Cl-exchanged Si(100)-(2×1):H (one H per dimer atom) with 6.8 H per nm² converted to Cl, reaction H(surface) + HCl(g) → Cl(surface) + H2(g), 1.18 nm² cell
functional: RPBE//r2SCAN+rVV10
remark: r2SCAN+rVV10 missed its lab check on metals
mean reaction energy (from zero up to this coverage): -0.57 eV
mean reaction energy (from 5.1 per nm² up to this coverage): -0.50 eV

reconstructed, initially clean β-Si3N4(0001) slab with 3 F substituted for each of 5.3 N atoms per nm², reaction N(surface) + 3/2 F2(g) → 3 F(surface) + 1/2 N2(g), 1.50 nm² cell
functional: rev-vdW-DF2//r2SCAN+rVV10
remark: not checked against measurements; a rebuilt layer, which a real surface needn't reach; its edge-sharing tetrahedra may be unusually reactive
mean reaction energy (from zero up to this coverage): -12.53 eV

initially bare Cu(110), after adsorbing 16.7 H per nm², reaction 1/2 H2(g) → H(surface), 0.72 nm² cell
functional: rev-vdW-DF2//r2SCAN+rVV10
remark: r2SCAN+rVV10 missed its lab check; a rebuilt layer, which a real surface needn't reach
mean reaction energy (from zero up to this coverage): -0.08 eV
mean reaction energy (from 11.2 per nm² up to this coverage): 0.10 eV

rearranged form of fluorinated monoclinic ZrO2(-111), with F, after replacing 0.8 O per nm² by 2 F each, reaction O(surface) + F2(g) → 2 F(surface) + 1/2 O2(g), 1.33 nm² cell
functional: RPBE//r2SCAN+rVV10
remark: not checked against measurements; a rebuilt layer, which a real surface needn't reach
mean reaction energy (from zero up to this coverage): -3.40 eV

bare NiAl(110) following iodine adsorption, 8.7 × 10¹⁴ cm⁻² I added, reaction 1/2 I2(g) → I(surface), 0.92 nm² cell
functional: rev-vdW-DF2//r2SCAN+rVV10
remark: r2SCAN+rVV10 missed its lab check; a rebuilt layer, which a real surface needn't reach
mean reaction energy (from zero up to this coverage): -1.25 eV
mean reaction energy (from 4.3 per nm² up to this coverage): -0.88 eV

aluminum (100) surface, bare before adsorption, with 12.6 × 10¹⁴ H atoms/cm² adsorbed, reaction H(g) → H(surface), 1.27 nm² cell
functional: rev-vdW-DF2//r2SCAN+rVV10
remark: r2SCAN+rVV10 missed its lab check
mean reaction energy (from zero up to this coverage): -2.42 eV

reconstructed, initially clean β-Ga2O3(010) slab with 2 F substituted for each of 10.2 O atoms per nm², reaction O(surface) + F2(g) → 2 F(surface) + 1/2 O2(g), 1.37 nm² cell
functional: r2SCAN+rVV10
remark: not checked against measurements; a rebuilt layer, which a real surface needn't reach
mean reaction energy (from zero up to this coverage): -4.85 eV

rearranged model of amorphous InGaZnO4 with OH termination in which bromine replaces 6.9 OH groups per square nanometer, reaction OH(surface) + 1/2 Br2(g) → Br(surface) + 1/2 O2(g) + 1/2 H2(g), 1.16 nm² cell
functional: RPBE//r2SCAN+rVV10
remark: not checked against measurements; a rebuilt layer, which a real surface needn't reach; one patch of a glass that a learned potential made
mean reaction energy (from zero up to this coverage): 1.49 eV

fluorine-modified amorphous HfO2 in which 1.7 out of 6.7 OH per nm² have been substituted by F, reaction OH(surface) + HF(g) → F(surface) + H2O(g), 1.20 nm² cell
functional: r2SCAN+rVV10
remark: not checked against measurements; one patch of a glass that a learned potential made
mean reaction energy (from zero up to this coverage): -0.62 eV
mean reaction energy (from 0.8 per nm² up to this coverage): -0.49 eV

initially bare CoSi2(111), ending in a Si-Co-Si trilayer, after adsorbing 3.6 F per nm², reaction HF(g) → F(surface) + 1/2 H2(g), 1.10 nm² cell
functional: r2SCAN+rVV10
remark: not checked against measurements
mean reaction energy (from zero up to this coverage): -1.33 eV

chlorine-modified α-quartz SiO2(0001), obtained from the bare siloxane-terminated surface by replacing 0.7 O/nm² with 2 Cl apiece, reaction O(surface) + Cl2(g) → 2 Cl(surface) + 1/2 O2(g), 1.44 nm² cell
functional: HSE06//r2SCAN+rVV10
remark: not checked against measurements
mean reaction energy (from zero up to this coverage): 1.17 eV

single-layer MoS2 with 8.6 adsorbed Cl atoms per nm², reaction HCl(g) → Cl(surface) + 1/2 H2(g), 1.40 nm² cell
functional: rev-vdW-DF2//r2SCAN+rVV10
remark: not checked against measurements; a rebuilt layer, which a real surface needn't reach
mean reaction energy (from zero up to this coverage): 0.94 eV

bare InP(110) following fluorine adsorption, 2.7 × 10¹⁴ cm⁻² F added, reaction 1/2 F2(g) → F(surface), 1.47 nm² cell
functional: rev-vdW-DF2//r2SCAN+rVV10
remark: r2SCAN+rVV10 missed its lab check on metals; a rebuilt layer, which a real surface needn't reach
mean reaction energy (from zero up to this coverage): -3.34 eV
mean reaction energy (from 1.4 per nm² up to this coverage): -3.69 eV

bixbyite In2O3(111) with 3.4 bridging OH nm⁻², after F substitution of 3.4 OH nm⁻², reaction OH(surface) + HF(g) → F(surface) + H2O(g), 1.78 nm² cell
functional: rev-vdW-DF2//r2SCAN+rVV10
remark: not checked against measurements
mean reaction energy (from zero up to this coverage): -0.27 eV
mean reaction energy (from 2.3 per nm² up to this coverage): -0.13 eV

AlN(10-10), with one NH2 on each top Al and one H on each top N, after adsorbing 2.2 HF per nm², reaction HF(g) → HF(surface, split or whole), 0.93 nm² cell
functional: r2SCAN+rVV10
remark: not checked against measurements
mean reaction energy (from zero up to this coverage): -1.86 eV
mean reaction energy (from 1.1 per nm² up to this coverage): -1.87 eV

Si0.5Ge0.5(100)-(2×1) with one H per dimer atom, after substituting I for 3.3 H per nm², reaction H(surface) + 1/2 I2(g) → I(surface) + 1/2 H2(g), 1.23 nm² cell
functional: HSE06//r2SCAN+rVV10
remark: r2SCAN+rVV10 missed its lab check on metals; one random arrangement of the alloy
mean reaction energy (from zero up to this coverage): -0.82 eV

hydroxylated anatase TiO2(001) (4.7 terminal OH nm⁻²) after exchange of 3.1 OH nm⁻² for Cl, reaction OH(surface) + HCl(g) → Cl(surface) + H2O(g), 1.28 nm² cell
functional: r2SCAN+rVV10
remark: not checked against measurements
mean reaction energy (from zero up to this coverage): -0.05 eV
mean reaction energy (from 1.6 per nm² up to this coverage): -0.04 eV

F-adsorbed Ge(100) (θ = 9.4 F/nm², clean starting surface: p(2×2), buckled dimers), reaction HF(g) → F(surface) + 1/2 H2(g), 1.28 nm² cell
functional: RPBE//r2SCAN+rVV10
remark: r2SCAN+rVV10 missed its lab check on metals; a rebuilt layer, which a real surface needn't reach
mean reaction energy (from zero up to this coverage): -0.44 eV

molybdenum (110) surface, bare before adsorption, with 1.2 × 10¹⁴ N atoms/cm² adsorbed, reaction N(g) → N(surface), 0.84 nm² cell
functional: r2SCAN+rVV10
remark: this method missed its lab check
mean reaction energy (from zero up to this coverage): -6.67 eV